Ti<sub>3</sub>S<sub>2</sub>Se<sub>4</sub> (P-3m1), lattice parameters set to Ge<sub>3</sub>S<sub>2</sub>Se<sub>4</sub> values
functional: r2SCAN+rVV10
remark: without LO-TO splitting
highest-frequency Γ mode without LO–TO splitting: 359 cm⁻¹